Simulation summary

r2SCAN on r2SCAN+rVV10 geometries predicts that a Cl atom (in Cl2Si; bonded to Si; one of 2 alike) of the adsorbed product of the step SiCl3* → SiCl2* + Cl* (earlier: Si2Cl6 dissociates at its bond to SiCl3; SiCl3 = trichlorosilyl) on bare monoclinic ZrO2(-111) (coverage 0.75 per nm²) (remark: the product may have lower forms) has a Bader effective charge of chlorine in the ground state of -0.75 e, a q<sub>Bader</sub>(Cl) with the core hole (hole charge included) of 0.01 e, a gain in QTAIM electron population of the adsorbate due to the core hole (exaggerates the charge transfer) of 0.21 and a CLS_max − CLS_min for Cl 2p3/2 over like atoms (initial state) of 0.09 eV.
r2SCAN ΔSCF on r2SCAN+rVV10 geometries predicts that a Si atom (bonded to 4 F, and to O of the surface) of intact adsorbed SiF4 on TiO<sub>2</sub>(001) (anatase, hydroxylated, terminal OH at 4.7 nm⁻²) (0.78 nm⁻² coverage) (remark: its lab check passed, but had no case like this; the real surface's full reconstruction is left out) has a Si 2p3/2 binding energy (referenced to the vacuum level of the adsorbate-free surface, calibrated to one measured line) of 109.36 eV.